First-principles data

Task: estimate the DFT (PBEsol) result for As1 Ba2 O6 Sc1 in Fm$\bar{3}$m (elements: metals).
Answer: energy cost of the most favourable interchange of two atoms of different species 2.23 eV